DFT results

Q: What does DFT-PBEsol give for SrCaMgTe3 (C2/c) (remark: without LO-TO splitting)?
A: The top zone-centre optical mode is 221 cm^-1.

Q: What does DFT-r2SCAN give for Y3HfAl8 (P3m1)?
A: The ab-plane electron-phonon resistivity at 300 K is 24.77 μΩ cm, the 300 K lattice-scattering resistivity along c is 39.82 μΩ cm, the electron-phonon coupling constant λ is 0.267 and the electronic mean free path at T = 300 K is 8.143 nm.

Q: What does DFT (LDA) give for NbRhCu4 (F-43m)?
A: The formation energy per atom is -0.1 eV per atom.

Q: What does DFT-r2SCAN give for VPtAl2 (P4/mmm)?
A: The unit-cell parameter a is 3.984 Å, the c lattice constant is 3.571 Å, the density is 8.789 g/cm3 and the average nearest-neighbour interatomic distance is 2.675 Å.

Q: What does PET-OMAD-S (machine-learned potential) give for CGe8Si3 (P3m1)?
A: The VRH shear modulus G is 44.24 GPa, the aggregate Young's modulus Y (VRH) is 111.6 GPa, the C11 is 133.2 GPa, the C12 is 54.42 GPa, the C13 is 36.56 GPa and the C33 is 183.0 GPa.

Task: estimate the DFT-HSE06 result for VZn7 (Fm-3m).
Answer: calculated bandgap energy 0.0 eV

Q: What does DFT-r2SCAN give for MgO (R3m)?
A: The lowest optical-branch frequency at the BZ center (negative for an imaginary mode) is 106.9 cm^-1.

Q: What does DFT-HSE06 give for Ti4Cr (I4/m) (+1.5% biaxial strain in the (001) plane) (remark: without LO-TO splitting)?
A: The top zone-centre optical mode is 298 cm^-1.

Task: estimate the DFT-PBEsol result for SrPdCu4 (F-43m) (remark: without LO-TO splitting).
Answer: top zone-centre optical mode 262 cm^-1

Task: estimate the PBEsol+SOC result for CoPtCu (Imm2).
Answer: DOS near E_F (about ±0.2 eV) 1.046 states/eV per atom, largest on-site spin moment 1.759 Bohr magnetons and maximum magnitude of the site-projected orbital moment 0.065 Bohr magnetons

Task: estimate the DFT-r2SCAN result for SrAgSb (P63/mmc) (remark: without LO-TO splitting).
Answer: top zone-centre optical mode 156 cm^-1

Q: What does DFT-PBEsol give for Ta4Nb2C3 (P31m)?
A: The C33 is 500.0 GPa, the C44 is 120.3 GPa, the Poisson's ratio (Voigt–Reuss–Hill average) is 0.277, the v_L (polycrystal) is 5.894 km/s, the polycrystalline transverse sound velocity is 3.276 km/s and the θ_D^el is 454.2 K.